orthorhombic lithium thallium uranium selenide (LiTlUSe3) (space group Cmcm, #63)
functional: r2SCAN+rVV10 shifted to the HSE06 gap
refractive index at 589 nm (along a): 2.87
refractive index at 589 nm (along b): 2.64
refractive index at 589 nm (along c): 2.85